Calculated properties

Formula; Space group; Theory; Calculated energy band gap [eV]
3R-MoS2; #160; LDA; 0.72